compound  symmetry  theory  theoretical electronic band gap [eV]
SrGe₂Cl₆  C2/m  HSE  3.82